compound & symmetry & case & theory & result & experiment \\
\hline
orthorhombic CoLi2S4Sn & Fmm2 & - & PBEsol & theoretical density 3.254 g cm⁻³; mean NN distance 2.306 Å; cell parameter a 7.567 Å; unit cell dimension b 7.570 Å; unit-cell parameter c 11.39 Å; ⟨d_NN⟩ (Li site, 4-fold coordination) 2.405 Å & CoLi2S4Sn (monoclinic, Pc): density 3.139 g/cm³ (calculated from X-ray cell) \\
Nb2PdTe6 & - & nanosheet, -0.75% biaxial strain in its plane & rev-vdW-DF2 & DOS within ~0.2 eV of E_F 0.282 states/eV per atom; energy difference ΔE with respect to the unstrained lattice 1.016 meV atom⁻¹; average in-plane stress (tensile positive) -0.505 N/m & - \\
orthorhombic GaIn3N4 & Pmmm & at 3 GPa & PBEsol & average volume per atom 14 Å3/atom & - \\
tetragonal GeHfO4 & P-4m2 & at 16 GPa & PBE0@PBE & calculated minimum direct band gap 3.524 eV & - \\